Computed values

Formula, Symmetry, Case, Method, Remark, Result, measured
Cu2Be3Te4, P-43m, -, r²SCAN, -, magnetic moment 0.00 μB/atom, -
MgNi3GeSe2, R-3m, -, r²SCAN, the magnetic order is undecided, largest atomic moment 0.21 μB; magnetisation 0.06 T; size of the spin polarisation at Fermi level 45 %; lead of parallel spins over the best other order 4 meV per magnetic atom, -
TlMgCl3, C2/c, no spin, r2SCAN+rVV10, -, formation energy -1.83 eV/atom, -
Li6Mn7O16, C2/m, -, r2SCAN+U, -, formation energy -2.02 eV/atom, -
LiV2SiO6, C2, -, r2SCAN+U, -, calculated least direct gap 1.22 eV, -
LuOF, P4_2/mmc, -, r2SCAN+rVV10, -, formation energy -4.13 eV/atom, -
Li4SnO4, C2/m, -, r²SCAN, -, density 3.59 g/cm³; energy above competing phases -3 meV/atom; cohesive energy 4.37 eV/atom, -
Cu3MoO6, P1, -, r²SCAN, -, largest atomic moment 0.61 μB; magnetisation 0.00 T; lead of parallel spins over the best other order -22 meV per magnetic atom, -
CuAuO2, P2_1/c, -, r²SCAN, -, volume 12.2 Å³/atom, -
Mn2AlN4, Fd-3m, -, r²SCAN, -, volume 9.6 Å³/atom, -
YCuTeS, Pnma, -, HSE06, -, calculated least direct gap 1.70 eV, -
YRhGe, Pnma, -, r²SCAN, -, "lowest plasma frequency of any direction 2.58 eV; highest plasma frequency of any direction 3.50 eV; root-mean-square Fermi velocity 4.14 10⁵ m/s; resistivity times mean free path 22.9 10⁻¹⁶ Ω m²; resistivity times mean free path, along the best axis 16.8 10⁻¹⁶ Ω m²; resistivity times mean free path, along the worst axis 29.3 10⁻¹⁶ Ω m²", -
Li2Cu4AlSi, P4/mmm, -, r²SCAN, -, volume 12.0 Å³/atom, -
H2TeO4, P21/c, -, r2SCAN+rVV10, -, volume 9.4 Å³/atom, -
Ca2Pt3O8, R-3m, -, HSE06, -, magnetic moment 0.00 μB/atom, -
MgTeO3, P1, -, r2SCAN+rVV10, -, magnetic moment 0.00 μB/atom, -
TlLaBr6, R3, -, "PET-MAD, harmonic (on a structure that the potential relaxed and DFT didn't)", -, "lowest optical phonon at Γ (negative if imaginary) by a learned potential 32 cm⁻¹; highest phonon at Γ without the LO shift by a learned potential 169 cm⁻¹; lowest phonon among the waves that double the cell (negative if imaginary) by a learned potential 15 cm⁻¹; most imaginary phonon (negative, or 0 if there is none) by a learned potential 0 cm⁻¹; top of the phonon spectrum by a learned potential 184 cm⁻¹; mean phonon frequency by a learned potential 91 cm⁻¹", -
Ni2SeI, Pmmn, -, r2SCAN+rVV10, -, density 6.40 g/cm³; energy above competing phases 159 meV/atom; cohesive energy 3.65 eV/atom; states at Fermi level 0.75 per eV per atom, -
Mn4FeCo2, P4/nmm, -, r²SCAN, -, density 7.48 g/cm³; cohesive energy 4.02 eV/atom; states at Fermi level 0.34 per eV per atom, -
SrIn2P2, P6_3/mmc, -, r²SCAN, -, density 4.77 g/cm³; energy above competing phases -72 meV/atom; cohesive energy 3.46 eV/atom, -
MnPO4, C2/c, -, r2SCAN+U+rVV10, -, density 3.41 g/cm³; energy above competing phases 48 meV/atom, "MnPO4 (purpurite, Pnma): density 3.4 g/cm³"
ordered Mg0.25Zn0.75Te, I-42m, -, r²SCAN, -, density 5.09 g/cm³; energy above competing phases 12 meV/atom, -
Rb2AgAuCl4, Fmmm, -, r2SCAN+rVV10, -, formation energy -1.38 eV/atom, -
Nb6RhIr, Pm-3, -, r²SCAN, -, formation energy -0.40 eV/atom, -